Calculated properties

1. monoclinic La3Pd4Al7 [C2/m]: DFT (r2SCAN) absorptive part of the interband relative permittivity at 0.5 eV 67, absorptive part of the interband relative permittivity at 0.75 eV 52, absorptive part of the interband relative permittivity at 1 eV 47, absorptive part of the interband relative permittivity at 1.25 eV 41, absorptive part of the interband relative permittivity at 1.5 eV 33, absorptive part of the interband relative permittivity at 2 eV 19